DFT results

compound, symmetry, case, theory, computed occupied-unoccupied gap [eV]
ordered Si0.5Ge0.25Sn0.25, R3m, "neutral germanium self-interstitial (Ge_i), supercell of 52 atoms", PBE, 0.000